Calculated properties

According to DFT (r2SCAN), Pt7Mg12Sr2 (P-6, No. 174) has a computed Eg of 0.00 eV.